DFT-r2SCAN predicts that Ca2BiO2(AsO4) (Cmc21) has a na of 1.834, a refractive index nb (E ∥ b) of 1.841 and a nc of 1.965. HSE06+SOC predicts that electron carriers in BaTe2 (Pnma) has an absolute Seebeck coefficient S(T = 600 K) at doping level N = 1e+18 cm⁻³ of -583 μV/K, an absolute Seebeck coefficient S(T = 600 K) at doping level N = 1e+19 cm⁻³ of -394 μV/K, an absolute Seebeck coefficient S(T = 600 K) at doping level N = 1e+20 cm⁻³ of -201 μV/K and an absolute Seebeck coefficient S(T = 600 K) at doping level N = 1e+21 cm⁻³ of -52 μV/K.